In3AlGa2P6 (P31m) (+2% biaxial strain in the (0001) plane) was studied in DFT-PBEsol, where its cell volume per atom equals 23 A^3/atom.
CdNiSe₂ (R3m, no. 160) ((0001) biaxial strain, ε_∥ = +1.6%, ε_⊥ = 0) was studied in PET-OMat-S (machine-learned potential), where its energy difference ΔE with respect to the unstrained lattice equals 4.466 meV per atom and its average in-plane stress (tensile positive) equals 1.815 GPa.
Within DFT-PBE, NiIrCo (P3m1, no. 156) (remark: doubtful) is found to have a net magnetic moment μ of 0.0 μ_B/atom.
Within DFT-PBE, LaFe₆Co₆B₆ (R3̄m, no. 166) is found to have an a-axis length of 9.490 Å and a c lattice constant of 7.467 Å.